| Crystal | Space group | Theory | Result |
|---|---|---|---|
| La2Pd3AgAl4 | P-4m2 | r²SCAN | colour CIELAB (L*) 81; colour CIELAB (a*) 3; colour CIELAB (b*) 5; colour CIELAB (C*) 5 |
| Sc$_4$Ru$_7$As$_6$ | Im$\bar{3}$m | r²SCAN | formation energy -0.86 eV/atom |
| BaAgAu$_3$ | Cmcm | r²SCAN | interband ε2 (3 eV) 7.3; interband ε2 (5 eV) 5.1 |
| Na2UO4 | Cmmm | r2SCAN with spin–orbit coupling | r2SCAN gap with the coupling 1.97 eV |
| NaPaS3 | R-3 | r2SCAN+rVV10 | mean Bader basin volume (Na) 9.9 Å³; mean Bader basin volume (Pa) 18.8 Å³; mean Bader basin volume (S) 33.6 Å³ |
| Ba$_3$Pd$_4$As$_4$ | C2/m | r²SCAN | mean interband ε2 from 800 to 2500 nm 19 |
| CoIr$_5$ | P$\bar{6}$2m | r²SCAN | resistivity times mean free path along worst axis 13.5 ×10⁻¹⁶ Ω m² |
| ScSi$_2$ | C2/m | r²SCAN | bulk modulus 97 GPa |
| Co2ZnB | C2/m | r²SCAN | mean Bader basin volume (Co) 10.4 Å³; mean Bader basin volume (Zn) 12.0 Å³; mean Bader basin volume (B) 6.8 Å³ |
| YScPt$_2$Ga$_4$ | Amm2 | r²SCAN | permittivity at 633 nm (ε1) 1.4; permittivity at 633 nm (ε2) 23 |
| C$_{20}$H$_{10}$La$_2$O$_{18}$ | P$\bar{1}$ | r2SCAN+rVV10 shifted to the HSE06 gap | onset of direct absorption at 1 per μm 3.82 eV; calculated onset above band gap 0.00 eV; onset of direct absorption at 10 per μm 3.88 eV; direct absorption at 589 nm 0.00 per μm; efficiency of an ideal solar cell 0.5 μm thick by direct absorption 0.2 % |
| SrPd$_2$Al | Pmmn | r²SCAN | volume 22.1 Å³/atom |